We ran vdW-DF2 on an Ag substitutional on Cu in ScAuCuGa (F-43m, cubic) (site fraction 1/8) and found that its substitution energy E_sub is 0.11 eV.

When an In substitutional on Al in V2Rh9Al (P4/mmm, tetragonal) (site fraction 1/4) is calculated with PBEsol, the substitution energy E_sub is 1.32 eV.